Simulation summary

We ran r2SCAN on ThMo2O8 (I4/m) and found that its formation energy is -2.69 eV per atom. In the lab, ThMo2O8 (phase not stated) shows a formation enthalpy of -2742.2 kJ/mol (298.15 K, solution calorimetry). We ran r2SCAN on Sc2GeS (I4_1/amd) and found that its formation energy is -1.55 eV per atom. We ran r2SCAN on FeOs3 (P63/mmc) and found that its formation energy is 0.12 eV per atom. We ran r2SCAN on MoTh3Y2O12 (P4/nbm) and found that its formation energy is -3.69 eV per atom. When AgTh2 (I4/mcm) is calculated with PBE, the formation energy is -0.07 eV per atom. When Ta3Nb3Te8 (P-6) is calculated with r2SCAN+rVV10, the formation energy is -0.46 eV per atom. When SiOF2 (P212121) is calculated with r2SCAN+rVV10, the formation energy is -3.29 eV per atom. We ran r2SCAN on CaNiAs (I41md) and found that its formation energy is -0.90 eV per atom. When TlAg3Pd2Ra3 (P-62m) is calculated with r2SCAN, the formation energy is -0.26 eV per atom. When ThYS4Br (Pmm2) is calculated with rev-vdW-DF2, the formation energy is -1.79 eV per atom. When NaCuTe (P63/mmc) is calculated with r2SCAN+rVV10, the formation energy is -0.57 eV per atom. We ran r2SCAN+rVV10 on SnBiTe4 (P-3m1) and found that its formation energy is -0.17 eV per atom. We ran r2SCAN on NaLaTi2O6 (sodium lanthanum titanate) (R3) and found that its formation energy is -3.31 eV per atom. We ran PBEsol on In7Nb2C (R-3m) and found that its formation energy is -0.17 eV per atom. We ran r2SCAN+rVV10 on HgP4 (P2/m) and found that its formation energy is 0.06 eV per atom. We ran r2SCAN+rVV10 on NaLi3Zn2I8 (P21/m) and found that its formation energy is -1.08 eV per atom. When InSiHS (P2_1/m) is calculated with r2SCAN+rVV10, the formation energy is -0.31 eV per atom. We ran r2SCAN on Al8Cu (I4/mmm) and found that its formation energy is -0.04 eV per atom. When KLuS2 (potassium lutetium sulfide) (R-3m) is calculated with r2SCAN+rVV10, the formation energy is -2.16 eV per atom. When Li2RuSi3 (R3m) is calculated with r2SCAN, the formation energy is -0.33 eV per atom. When Tl2Pd5Te2Se4 (C2/m) is calculated with r2SCAN, the formation energy is -0.38 eV per atom. When OsZr2 (I4/mcm) is calculated with r2SCAN, the formation energy is -0.40 eV per atom. When Rb2Ge2O5 (R-3c) is calculated with r2SCAN+rVV10, the formation energy is -1.93 eV per atom. We ran r2SCAN+rVV10 on GaAcO (R-3m) and found that its formation energy is -2.28 eV per atom.